[DFT-r2SCAN] amorphous Ga-Zn oxide (Ga:Zn = 1:5), Zn atom (bonded to 4 O; 2.62 Å from the defect) at interstitial H (charge +1; as a hydroxyl; nearest metals Zn at 2.4 Å, Zn at 2.5 Å, Zn at 2.5 Å, Zn at 2.6 Å and Zn at 2.6 Å) (remark: such values missed their lab check; a learned potential made the glass): nuclear quadrupole coupling constant C_Q of ⁶⁷Zn = 28.5 MHz, quadrupolar asymmetry parameter η_Q = 0.22
[CCSD(T)//ωB97X-D3(BJ)] gas-phase dissociative electron attachment e⁻ + As(vinyl)2 → As(vinyl) + C2H3⁻ (remark: not checked against measurements): thermochemical threshold at 0 K = 2.36 eV
[DFT-r2SCAN] hexagonal VN (P-6m2), vacancy-mediated migration of Al, on the V sublattice, in a pair with one V vacancy (remark: a structure wasn't relaxed in its final electronic state): QTAIM (Bader) net atomic charge of Al at the saddle point = 2.49 e, magnetic moment of Al at the transition state = 0.01 Bohr magnetons, defect relaxation volume in the saddle-point configuration = 1.5 Å3, shortest Al–N separation in the transition-state geometry = 2.03 angstrom, shortest Al–V separation in the transition-state geometry = 2.64 angstrom
[HSE06 on r²SCAN geometries] amorphous oxide with a metal composition of In:Ga:Zn = 2:1:1, O atom (bonded to 3 In and 1 Ga; 3.05 Å from the defect) at an O vacancy holding one H (charge -1; as H on metal; the missing O was bonded to 1 In, 1 Ga and 2 Zn; nearest metals In at 1.8 Å, Zn at 2.0 Å, Zn at 2.3 Å, Ga at 2.7 Å and Ga at 3.5 Å) (remark: such values missed their lab check; a learned potential made the glass; it may ionize in a larger cell; metals trap two of the electrons, and in HSE06 such forms are almost never as stable as charge +1): ¹⁷O NMR quadrupolar coupling parameter C_Q = -3.02 MHz